First-principles data

LaAgSb2 (P4/nmm), +2.4% equibiaxial strain in (100), other strain components zero | DFT-PBEsol (remark: doubtful) | N(E) within ~0.2 eV of EF 0.271 states/eV per atom
TiNbCoAl3 (Amm2) | DFT-PBEsol | N(E) within ~0.2 eV of EF 0.758 states/eV per atom | spin polarization near EF -8.93 % | largest atomic spin magnetic moment 0.613 μB
CuSnO2, sheet | DFT-PBE (remark: doubtful) | N(E) within ~0.2 eV of EF 0.254 states/eV per atom
copper germanium telluride (Imm2), (100) in-plane biaxial strain of +1% | DFT-PBEsol | N(E) within ~0.2 eV of EF 0.181 states/eV per atom | ΔE vs. the undeformed cell 1.304 meV/atom | average in-plane stress (tensile positive) 0.858 GPa
Si4C3Ge (Pm) | DFT (LDA) | N(E) within ~0.2 eV of EF 0.122 states/eV per atom
TiZrTe4 (P2/m), pressurized to 4 GPa | r²SCAN+D3(BJ) | N(E) within ~0.2 eV of EF 0.312 states/eV per atom
AlBAsSb (R3m) | SCAN | N(E) within ~0.2 eV of EF 0.304 states/eV per atom | average electron speed at the Fermi level 9.671 10⁵ m/s
CsCl-type LiHg (Pm-3m) | DFT-PBEsol | N(E) within ~0.2 eV of EF 0.294 states/eV per atom | average electron speed at the Fermi level 12.15 10⁵ m/s
SnVS2Se2 (P-3m1) | PBE+D3(BJ) | N(E) within ~0.2 eV of EF 0.264 states/eV per atom | spin polarization near EF 70.88 % | largest atomic spin magnetic moment 1.166 μB
zincblende manganese mononitride, (110) in-plane biaxial strain of +2% | DFT-PBEsol | N(E) within ~0.2 eV of EF 0.690 states/eV per atom | average electron speed at the Fermi level 1.629 10⁵ m/s | ΔE vs. the undeformed cell 3.529 meV/atom | average in-plane stress (tensile positive) 2.559 GPa
RuCu (R-3m) | DFT-PBEsol | N(E) within ~0.2 eV of EF 1.119 states/eV per atom | average electron speed at the Fermi level 4.001 10⁵ m/s
ScNbSe2Te2 (P-6m2) | r²SCAN+D3(BJ) | N(E) within ~0.2 eV of EF 0.970 states/eV per atom
Ti3CN2 (P-3m1), (0001) in-plane biaxial strain of +1.6% | DFT-PBE | N(E) within ~0.2 eV of EF 0.405 states/eV per atom | ΔE vs. the undeformed cell 8.289 meV/atom | average in-plane stress (tensile positive) 8.586 GPa
AgAl (Pm), (001) in-plane biaxial strain of -1.5% | DFT-PBEsol | N(E) within ~0.2 eV of EF 0.279 states/eV per atom | ΔE vs. the undeformed cell 3.744 meV/atom | average in-plane stress (tensile positive) -2.495 GPa
platinum monogermanide (P213) | DFT (r2SCAN) | N(E) within ~0.2 eV of EF 0.296 states/eV per atom
Pb2TiTaO6 (Fm-3m), pressurized to 4 GPa | LAK | N(E) within ~0.2 eV of EF 0.319 states/eV per atom
B2 ScAl, (001) in-plane biaxial strain of -2.4% | revPBE | N(E) within ~0.2 eV of EF 0.408 states/eV per atom | average electron speed at the Fermi level 4.376 10⁵ m/s
gamma'-MoC (P63/mmc), on the lattice of MoN | DFT (r2SCAN) | N(E) within ~0.2 eV of EF 0.310 states/eV per atom
NbMo (Pm-3m) | DFT-PBEsol | N(E) within ~0.2 eV of EF 0.564 states/eV per atom | average electron speed at the Fermi level 8.698 10⁵ m/s | G_VRH 89.50 GPa | polycrystalline Young's modulus (Hill) 238.4 GPa | C11 409.2 GPa | C12 149.6 GPa
In2BAs3 (P3m1) | DFT-PBE | N(E) within ~0.2 eV of EF 0.069 states/eV per atom | G_VRH 24.80 GPa | polycrystalline Young's modulus (Hill) 65.08 GPa | C11 79.74 GPa | C12 44.55 GPa | C13 35.31 GPa
cupric oxide (P42/mmc), (100) in-plane biaxial strain of +1.5% | PBE+D2 | N(E) within ~0.2 eV of EF 0.559 states/eV per atom | average electron speed at the Fermi level 2.961 10⁵ m/s
Pb3GeSn2 (Imm2), +3% shear, axes [100] and [010] | DFT-PBE | N(E) within ~0.2 eV of EF 0.256 states/eV per atom | ΔE vs. the undeformed cell 0.966 meV/atom | stress in shear 0.268 GPa
Nb3CN2 (P-3m1), (0001) in-plane biaxial strain of -1.2% | DFT-PBE | N(E) within ~0.2 eV of EF 0.438 states/eV per atom
PbSn (R-3m), (10-10) in-plane biaxial strain of -1.5% | DFT-PBE | N(E) within ~0.2 eV of EF 0.537 states/eV per atom | average electron speed at the Fermi level 12.78 10⁵ m/s | average in-plane stress (tensile positive) 0.041 GPa